Calculated properties

Within r2SCAN meta-GGA, Sr3Ir2Ge3 (Cmcm) is found to have a D(EF) with spin-orbit interaction of 0.49 per eV per atom.